DFT-r2SCAN gives the (331) surface of Co (cobalt) (space group Fm-3m, #225) a vacuum work function of 4.62 eV. In the lab, Co (fcc, Fm-3m) shows a work function of 5 eV.
DFT-r2SCAN predicts that CsBiO2 (space group Pbcm, #57) has a shear modulus of elasticity of 8 GPa and a modulus of elasticity of 20 GPa.
DFT-r2SCAN gives the Ta2WAu (110) surface (space group P4/nmm, #129) (remark: on (110), O next to Ta, H to Ta and W) an Ea(H2O* dissociation, r2SCAN) of 0.49 eV and a H2O dissociation TS energy (r2SCAN) of -0.55 eV.
DFT-r2SCAN predicts that the Sr3LuScO6 (21-31) surface (space group R-3c, #167) has a specific surface energy of 1.24 J m-2.
DFT-r2SCAN gives CuZn2AlSe4 (space group I-42m) a bulk modulus B0 of 68 GPa.
r2SCAN+U predicts that Ca2Co2O5 (space group Pnma) has a spontaneous magnetization of 0.22 T, a magnitude of the spin polarization at the Fermi level of 81 % and a magnetic energy difference ΔE = E_other − EFM (lowest-energy other order) of -38 meV per magnetic atom.
DFT-r2SCAN gives ScPtGa (space group Pnma, #62) a ρ of 9.94 g cm⁻³, a decomposition energy (negative if stable) of -67 meV atom⁻¹, an E_coh per atom of 5.33 eV/atom and a density of states at the Fermi level of 0.43 per eV per atom.
DFT-PBEsol gives ThNbC2 (space group Pnma) a surface energy γ of the lowest-energy face in its most stable termination of 1.04 J m-2 and a work function Φ for the most stable facet and termination of 2.72 eV.